Simulation summary

CuF<sub>6</sub>Sn [C2/c] | r²SCAN shifted to the HSE06 gap | n(589 nm) at 3° from the a axis 1.47 | index of refraction along b at a wavelength of 589 nm 1.49 | 589 nm index of refraction with vibration direction nearly normal to (001) 1.50